Computed values

1. In₂Ag₆Au [No. 12]: HSE06 hybrid DFT formation energy per atom -0.1 eV per atom
2. SrHN(001) surface [No. 63], 13.6 Å film: HSE06 hybrid DFT calculated minimum vertical band gap 2.348 eV